Simulation summary

Crystal	Symmetry	Method	Magnetization [T]
Eu(OH)Br	C2/m, no. 12	r2SCAN	1.02